Calculated properties

an O vacancy near the interface of amorphous HfO2 on amorphous SiO2, 2.7 Å into the amorphous HfO2 from interface 1, at a site bonded to 3 Hf; TASK (remark: one site in one model; includes a wider rearrangement of the stack; not converged with the cell's size; a lower structure may be missing; the same calculation in HSE06 missed its lab check); (+2/+1) charge transition level above the VBM of amorphous HfO₂ 3.67 eV
interstitial H near the interface of amorphous HfO2 on amorphous Al2O3, 0.8 Å into the amorphous Al2O3 from interface 2, bonded to 1 O at charge +1, bonded to 2 Hf at charge -1; HSE06 (remark: one site in one model; not converged with the cell's size; its depth differs with its charge; this method missed its lab check); (+1/-1) charge transition level above the VBM of amorphous HfO₂ 3.37 eV; energy from the +1/-1 transition level up to the amorphous HfO₂ CBM 2.19 eV; (+1/-1) charge transition level above the VBM of amorphous Al₂O₃ 3.15 eV; energy from the +1/-1 transition level up to the amorphous Al₂O₃ CBM 2.28 eV